Simulation summary

At1 K1 O6 Pt1 (P312); r²SCAN; mean Bader basin volume (K): 20.8 Å³; mean Bader basin volume (Pt): 12.2 Å³; mean Bader basin volume (At): 12.8 Å³; mean Bader basin volume (O): 16.0 Å³
In2 Mo1 Pt9 (P4/mmm); r²SCAN; sizes of spin moments (with spin-orbit coupling, Mo): 0.67 μB
Mg1 Te2 Zn1 (P3m1); r2SCAN+rVV10 shifted to the HSE06 gap; refractive index at 589 nm (across c): 2.72; refractive index at 589 nm (along c): 2.68
FrLiCm2O4 (Cmcm); r²SCAN; mean Bader basin volume (Fr): 33.2 Å³; mean Bader basin volume (Li): 2.9 Å³; mean Bader basin volume (Cm): 18.3 Å³; mean Bader basin volume (O): 15.3 Å³
CsLiMnS2 (I-4m2); r²SCAN; electron density of states mass: 3.6 m_e; effective density of conduction states at 300 K: 1.7e+20 per cm³; distance to the next conduction band of its spin: 0.00 eV; hole mass: 1.4 m_e; hole density of states mass: 1.3 m_e; effective density of valence states at 300 K: 3.6e+19 per cm³
Ir1 Ni1 (Pmmn); r²SCAN; elastic constant (C44): 76.5 GPa; elastic constant (C55): 143 GPa; elastic constant (C66): 104 GPa
Ge2 Se3 Sn1 (P21/m); r2SCAN+rVV10; electron mass (at 13° from a): 0.16 m_e; electron mass (at 13° from the normal to the ab plane): 0.21 m_e; electron mass (along b): 0.31 m_e
TiTa2AlC2 (P63/mmc); r²SCAN; field gradient Vzz (Ti): 0.29 ×10²¹ V/m²; field gradient's asymmetry (Ti): 0.00; quadrupole coupling size (Ti): 1.76 MHz; highest NQR line (Ti): 0.377 MHz; field gradient Vzz (Ta): 14.3 ×10²¹ V/m²; field gradient's asymmetry (Ta): 0.00
Br2 Cl4 K2 Re1 (C2/m); r2SCAN+rVV10; mean Bader basin volume (K): 21.7 Å³; mean Bader basin volume (Re): 13.8 Å³; mean Bader basin volume (Br): 34.5 Å³; mean Bader basin volume (Cl): 29.9 Å³
Co2PtNb4Se12 (C2/m); r2SCAN+rVV10; nearest neighbours (Co–Se): 2.34 Å; nearest neighbours (Pt–Se): 2.44 Å; nearest neighbours (Nb–Se): 2.52 Å
C8H14F2O5 (P-1); r2SCAN+rVV10; electrons per atom (filled shells, C 2p): 2.6; band centre from the valence band top (filled shells, C 2p): -5.15 eV; electrons per atom (filled shells, H 1s): 0.7; band centre from the valence band top (filled shells, H 1s): -5.01 eV; electrons per atom (filled shells, O 2p): 4.7; band centre from the valence band top (filled shells, O 2p): -3.48 eV
Br6 Cs1 Dy1 Sn1 (P312); r2SCAN+rVV10; nearest neighbours (Dy–Br): 2.80 Å; nearest neighbours (Sn–Br): 2.96 Å; nearest neighbours (Cs–Br): 3.55 Å
Pd2 Pt5 Sb1 (Pbam); r²SCAN; unscreened plasma energy of free electrons: 3.72 eV; least unscreened plasma energy over polarisations: 3.34 eV; lowest plasmon: 23.67 eV; plasmonic quality −ε1/ε2 at 633 nm: 0.44; sunlight absorbed by an opaque piece: 32 %; daylight through a 10 nm film: 20 %
Cu1 Pd12 Y4 (Im-3m); r²SCAN; reflectance (450 nm): 54 %; reflectance (550 nm): 56 %; reflectance (633 nm): 52 %; reflectance (650 nm): 53 %
As2 Ca1 N1 Sr3 (Immm); r2SCAN+rVV10; volume: 26.4 Å³/atom
C2 Fe2 O7 (P321); r2SCAN+U; bulk modulus: 11 GPa
Ni5GaSe8 (F-43m); r²SCAN; mean Bader basin volume (Ni): 11.5 Å³; mean Bader basin volume (Ga): 14.8 Å³; mean Bader basin volume (Se): 23.9 Å³
Sb2Te3 (C2/m); r2SCAN+rVV10; nearest neighbours (Sb–Te): 2.85 Å
As2 Ca1 Cr1 O7 (P21/c); r2SCAN+U; quadrupole coupling size (Cr): 9.14 MHz; highest NQR line (Cr): 5.14 MHz
copper(I) tetracyanoborate (P-43m); r²SCAN; mean Bader charge (Cu): 0.95 e; mean Bader charge (B): 2.14 e; mean Bader charge (C): 0.59 e; mean Bader charge (N): -1.36 e
Rb3SrCd2F9 (P-3m1); r²SCAN; nearest neighbours (Cd–F): 2.20 Å; nearest neighbours (Sr–F): 2.35 Å; nearest neighbours (Rb–F): 3.06 Å
Ce3 Pt5 Si1 (Imma); r²SCAN; calculated band gap: 0.00 eV
Ag3 Cu8 Y1 (R3m); r²SCAN; interband ε2 (3 eV): 10; interband ε2 (5 eV): 4.8
Pd2 Si2 Tm1 (I4/mmm); r²SCAN; elastic constant (C11): 210 GPa; elastic constant (C12): 82.8 GPa; elastic constant (C13): 128 GPa; elastic constant (C33): 236 GPa; elastic constant (C44): 67.2 GPa; elastic constant (C66): 45.2 GPa
Hf1 Ir1 Mo1 Ta1 (F-43m); r²SCAN; interband ε2 (3 eV): 30; interband ε2 (5 eV): 12
Co4RhAl5 (P4/mmm); r²SCAN; field gradient Vzz (Rh): 2.39 ×10²¹ V/m²; field gradient's asymmetry (Rh): 0.00
Au6 Pd2 Y1 (C2/m); r²SCAN; permittivity at 633 nm (ε1): -4.5; permittivity at 633 nm (ε2): 16
CsPO2F2 (Pnma); r²SCAN; electrons per atom (filled shells, F 2p): 5.5; band centre from the valence band top (filled shells, F 2p): -4.94 eV
Co1 O6 Ra1 Te1 (C2); r2SCAN+U; net magnetic moment: 0.00 μB/atom
Au1 Bi2 Pd2 (P4/mbm); r²SCAN; interband ε2 (0.5 eV): 63; interband ε2 (0.75 eV): 60; interband ε2 (1 eV): 48; interband ε2 (1.25 eV): 48; interband ε2 (1.5 eV): 32; interband ε2 (2 eV): 24
potassium carbide (I41/acd); r2SCAN shifted to the HSE06 gap; onset of direct absorption at 1 per μm: 4.89 eV; calculated onset above band gap: 0.37 eV; onset of direct absorption at 10 per μm: 5.45 eV; direct absorption at 589 nm: 0.00 per μm; efficiency of an ideal solar cell 0.5 μm thick by direct absorption: 0.0 %
DyRhIn (P-62m); r²SCAN; field gradient Vzz (In): -2.48 ×10²¹ V/m²; field gradient's asymmetry (In): 0.47; quadrupole coupling size (In): 46.3 MHz; highest NQR line (In): 7.58 MHz